Task: estimate the RPBE result for the (V_Sc + N_i) complex in Al2 Sc1 [Fd-3m] (in a hole beside the vacant site) (remark: not checked against measurements).
Answer: formation energy relative to that of another arrangement of the same pair -0.22 eV, formation energy relative to the most stable N site in the extreme Al-rich limit, where a native defect has zero formation energy 0.82 eV, formation energy relative to the most stable N site in the extreme Sc-rich limit, where a native defect has zero formation energy 2.67 eV and defect formation energy relative to the lowest-energy N site, with chemical potentials halfway between their extremes 1.74 eV